First-principles data

Task: estimate the PBE0@PBE result for rutile zinc difluoride (1 1 0) (thickness t = 10.2 Å).
Answer: VBM depth below vacuum 10.51 eV

Q: What does HSE06@PBE give for wurtzite SiGe (11-20) (space group P63mc) (5.9 Å thick hydrogen-passivated film)?
A: The VBM depth below vacuum is 5.49 eV.

Task: estimate the MS2 result for a 2D form of Ge4SSe3.
Answer: VBM depth below vacuum 4.34 eV

Task: estimate the GGA-PBE result for ferroelectric LN (11-20) (thickness t = 7.7 Å).
Answer: VBM depth below vacuum 7.17 eV

Task: estimate the MS2 result for a 2D form of ZrPt2Se2S4.
Answer: VBM depth below vacuum 6.11 eV

Task: estimate the revTPSS result for a (11-20)-cut slab of CaMg2Bi2 (thickness ≈ 10 Å).
Answer: VBM depth below vacuum 4.13 eV

Q: What does PBE0@PBE give for a 2D form of Al3GaTe2SeS (remark: doubtful)?
A: The VBM depth below vacuum is 6.43 eV.

Q: What does GGA-PBE give for the (010) surface of CaMgF4 (space group Cmmm) (7.1 Å film)?
A: The VBM depth below vacuum is 8.52 eV.

Q: What does DFT-LDA give for tetragonal yttrium oxytelluride (1 0 0) (space group I4/mmm) (thickness t = 7.8 Å)?
A: The VBM depth below vacuum is 3.16 eV.

Task: estimate the r²SCAN result for rhombohedral CdBe4S3Se2 (11-20) (space group R3m) (thickness t = 3.6 Å).
Answer: VBM depth below vacuum 6.70 eV

Task: estimate the HSE06@PBE result for the (100) surface of Ga5P2As3 (space group Imm2) (5.9 Å film).
Answer: VBM depth below vacuum 5.58 eV

Task: estimate the GGA-PBE result for α-cristobalite silicon dioxide (0 0 1) (space group P41212) (thickness t = 7.1 Å).
Answer: VBM depth below vacuum 8.14 eV
Experimentally, SiO2 (amorphous) has an ionisation energy of 9.4 eV.

Q: What does HSE06+D3(BJ)-ATM give for the (10-10) surface of Sc2InN3 (space group P-3m1) (11.1 Å film)?
A: The VBM depth below vacuum is 4.00 eV.

Q: What does HSE give for scheelite-type thorium germanate (0 0 1) (thickness t = 11.5 Å)?
A: The VBM depth below vacuum is 7.85 eV.

Q: What does PBE+D3(BJ) give for orthorhombic InGa2As3 (1 1 0) (space group Cmc21) (thickness t = 12.0 Å)?
A: The VBM depth below vacuum is 4.96 eV.

Q: What does GGA-PBE give for ferroelectric lithium tantalate (11-20) (thickness t = 10.3 Å)?
A: The VBM depth below vacuum is 6.80 eV.